First-principles data

Compound  Symmetry  System  Method  Result
KNa4I5  Immm  (100) surface, 6.9 Å film  r2SCAN  CBM depth below vacuum 1.95 eV
Sr2Zn4Ga3Ge  C222  -  r2SCAN  DOS near E_F (about ±0.4 eV) 0.337 states/eV per atom
AlCV₂ MAX phase  P6₃/mmc  Ta_V center, 1 in every 16 substituted  r2SCAN  DOS near E_F (about ±0.4 eV) 0.517 states/eV per atom
Cu21Si2Ge  Immm  -  PBEsol  incompressibility 167 GPa
Mg₂S₃TeZn₂(0 1 0)  Cm  6.0 Å thick film  HSE06  CBM depth below vacuum 2.96 eV
AlF₅V(0 0 1)  Immm  11.3 Å thick film  r2SCAN  CBM depth below vacuum 4.49 eV
Ru₂Si₂Zr(1 0 0)  I4/mmm  6.1 Å thick film  HSE06  DOS near E_F (about ±0.2 eV) 0.433 states/eV per atom
SnGe3SSe3  Pm  -  AM05  ΔE_f -0.30 eV atom⁻¹
Al₁₀Cu₂Mo₃W  Cmmm  neutral V_Al center (next to 6 Al, 2 Cu, 3 Mo and 1 W), calculated in a cell of 32 atoms  r2SCAN+SOC  DOS near E_F (about ±0.4 eV) 0.423 states/eV per atom
FInO₄W  C2/m  neutral V_O center (site 1 of 3), calculated in a cell of 42 atoms  HSE06  maximum displacement of a host atom from its unrelaxed position 0.566 Å
F₆LuRb₃(0 1 0)  C2/m  9.9 Å thick film  PBEsol  theoretical E_g^dir 4.732 eV
Sr4In8O15N  Pm  -  PBEsol+SOC  largest atomic spin magnetic moment 0.516 Bohr magnetons; maximum magnitude of the site-projected orbital moment 0.007 Bohr magnetons